Computed values

r2SCAN+rVV10 gives antiperovskite Sr3PbO a D_calc of 5.94 g/cm³, an energy relative to competing phases of -56 meV per atom and an E_coh of 4.06 eV atom⁻¹.
r2SCAN+rVV10 predicts that Ba1 Lu2 Se4 in Pnma, no. 62 has a D_calc of 6.94 g/cm³, an energy relative to competing phases of -68 meV per atom and an E_coh of 5.42 eV atom⁻¹. In experiments on it, the density is 6.97 g/cm³ (CaFe2O4 type, X-ray).
DFT (r2SCAN) gives Al1 Lu3 O6 in R-3, no. 148 a D_calc of 8.64 g/cm³, an energy relative to competing phases of 37 meV per atom and an E_coh of 7.02 eV atom⁻¹.
DFT (r2SCAN) predicts that Al1 Co5 Sc12 in Immm, no. 71 has a D_calc of 4.14 g/cm³, an energy relative to competing phases of 17 meV per atom, an E_coh of 4.41 eV atom⁻¹ and a DOS at the Fermi level of 0.74 per eV per atom.
r2SCAN0 predicts that Hf4 O32 Ru1 Sr23 in Cmmm, no. 65 has a D_calc of 5.50 g/cm³ and an energy relative to competing phases of 66 meV per atom.
r2SCAN+rVV10 predicts that Hf1 Ti3 in P6/mmm, no. 191 has a D_calc of 7.24 g/cm³, an energy relative to competing phases of 8 meV per atom, an E_coh of 5.36 eV atom⁻¹ and a DOS at the Fermi level of 0.63 per eV per atom.
r2SCAN+rVV10 predicts that ThSnSe in P4/nmm (no spin) has a D_calc of 9.03 g/cm³, an E_coh of 5.61 eV atom⁻¹ and a DOS at the Fermi level of 0.223 per eV per atom.
DFT (r2SCAN) predicts that Mg1 O6 Pd1 Sm2 in P21/c, no. 14 has a D_calc of 7.42 g/cm³ and an energy relative to competing phases of -32 meV per atom.
DFT (r2SCAN) predicts that Cu2 Ir1 Sc3 in P-3m1, no. 164 has a D_calc of 7.48 g/cm³, an energy relative to competing phases of -2 meV per atom, an E_coh of 5.09 eV atom⁻¹ and a DOS at the Fermi level of 0.59 per eV per atom.
DFT (r2SCAN) gives spinel Y2MgS4 in Fd-3m, no. 227 a D_calc of 3.18 g/cm³, an energy relative to competing phases of 11 meV per atom and an E_coh of 5.29 eV atom⁻¹. In experiments on Y2MgS4 (α, Yb3S4 type, Pnma), the density is 3.62 g/cm³ (low-temperature modification, direct density measurement).
DFT (r2SCAN) predicts that Bi12 O28 Ta3 W1 in P1, no. 1 has a D_calc of 9.28 g/cm³, an energy relative to competing phases of 40 meV per atom and an E_coh of 4.98 eV atom⁻¹.
r2SCAN+rVV10 gives Cd1 Mg1 Te2 in Pmn21, no. 31 a D_calc of 4.79 g/cm³, an energy relative to competing phases of 2 meV per atom and an E_coh of 2.81 eV atom⁻¹.
hybrid DFT (HSE06) gives Pb8Ti7VO24 in Pm-3m a D_calc of 8.38 g/cm³ and an energy relative to competing phases of 55 meV per atom.
r2SCAN+rVV10 gives Au1 Rb1 S2 Zn1 in Cmme, no. 67 a D_calc of 5.62 g/cm³, an energy relative to competing phases of 9 meV per atom and an E_coh of 3.39 eV atom⁻¹.
r2SCAN+rVV10 predicts that Cl1 Ir1 Pr1 in P-3m1, no. 164 has a D_calc of 7.76 g/cm³, an energy relative to competing phases of 55 meV per atom and a DOS at the Fermi level of 0.36 per eV per atom.
DFT (r2SCAN) gives Pt3 Y5 in C2/c, no. 15 a D_calc of 8.83 g/cm³, an energy relative to competing phases of 33 meV per atom, an E_coh of 5.76 eV atom⁻¹ and a DOS at the Fermi level of 0.86 per eV per atom.
DFT (r2SCAN) gives C2 Ga1 Nb4 Zn1 in P-6m2, no. 187 a D_calc of 7.59 g/cm³, an energy relative to competing phases of 45 meV per atom, an E_coh of 6.18 eV atom⁻¹ and a DOS at the Fermi level of 0.37 per eV per atom.
DFT (r2SCAN) gives La7LuNb24O72 in Cm a D_calc of 5.16 g/cm³, an energy relative to competing phases of 34 meV per atom and an E_coh of 6.86 eV atom⁻¹.
DFT (r2SCAN) predicts that Nd4Rh7Bi6 in Im-3m has a D_calc of 11.39 g/cm³, an energy relative to competing phases of -19 meV per atom and a DOS at the Fermi level of 0.54 per eV per atom.
r2SCAN+rVV10 predicts that Hf3 Li1 N4 in I4/mmm, no. 139 has a D_calc of 11.24 g/cm³, an energy relative to competing phases of 11 meV per atom, an E_coh of 6.99 eV atom⁻¹ and a DOS at the Fermi level of 0.13 per eV per atom.
r2SCAN+U predicts that Cr2 Ni1 O4 in Imma, no. 74 has a D_calc of 5.21 g/cm³ and an energy relative to competing phases of 22 meV per atom. Experiment gives Cr2 Ni1 O4 (spinel, Fd-3m) a density of 5.27 g/cm³.
r2SCAN+rVV10 predicts that Cu1 Rb2 S4 Ta1 in Fddd, no. 70 has a D_calc of 4.11 g/cm³, an energy relative to competing phases of -13 meV per atom and an E_coh of 4.58 eV atom⁻¹.
r2SCAN+U+rVV10 gives CuMnCl3 in Pnma a D_calc of 3.51 g/cm³ and an energy relative to competing phases of 50 meV per atom.
DFT (r2SCAN) predicts that As1 Zr1 in P213, no. 198 has a D_calc of 7.16 g/cm³, an E_coh of 5.37 eV atom⁻¹ and a DOS at the Fermi level of 0.411 per eV per atom.